Computed values

At the optB86b-vdW level, AgNi2Si in I4/mcm shows a density of states within about 0.4 eV of the Fermi energy of 0.506 states/eV per atom.

At the r2SCAN level, Sr2Mg2Au2Si3Ge in C2 shows a density of states within about 0.4 eV of the Fermi energy of 0.225 states/eV per atom, an ω_max(Γ) of the simulation cell of 401.2 cm-1 and an energy of mixing ΔE_mix (reference states: SrMgAuSi2 and SrMgAuGe2, both in space group I-4m2) of -1.812 meV/atom.

At the r²SCAN+D3(BJ)-ATM level, Al2Ga2Cd3ZnCa2 in C2 shows a density of states within about 0.4 eV of the Fermi energy of 0.329 states/eV per atom.

At the HSEsol level, In3Cr2NbHf6 in Cmmm shows a density of states within about 0.4 eV of the Fermi energy of 0.455 states/eV per atom and an energy of mixing ΔE_mix (reference states: Hf2CrIn and Hf2NbIn, both in space group P4/mmm) of 23.74 meV/atom.

At the r2SCAN level, Ti2Zr3NbN6 in P-3m1 shows a density of states within about 0.4 eV of the Fermi energy of 0.385 states/eV per atom.

At the PBEsol+SOC level, L12 Ni3Ge shows a density of states within about 0.4 eV of the Fermi energy of 0.694 states/eV per atom.

At the AM05 level, 312 MAX phase Ti3C2Ge (+1.6% (0001) biaxial strain, out-of-plane dimension fixed) shows a density of states within about 0.4 eV of the Fermi energy of 0.330 states/eV per atom.

At the HSE06 level, AuNi in R-3m shows a density of states within about 0.4 eV of the Fermi energy of 0.243 states/eV per atom, a spin polarisation near the Fermi level of 1.37 % and a maximum site-projected spin moment of 1.244 Bohr magnetons.

According to rev-vdW-DF2, Al4CuAg in P4/mcc has a density of states within about 0.4 eV of the Fermi energy of 0.322 states/eV per atom.

At the r²SCAN+rVV10 level, InAlGa4N2As4 in P1 shows a density of states within about 0.4 eV of the Fermi energy of 0.036 states/eV per atom.

At the r²SCAN+SOC level, Pt2Rh2V3Ti in Fmmm shows a density of states within about 0.4 eV of the Fermi energy of 0.951 states/eV per atom.

According to r2SCAN, TaSbO in P21/c has a density of states within about 0.4 eV of the Fermi energy of 0.374 states/eV per atom.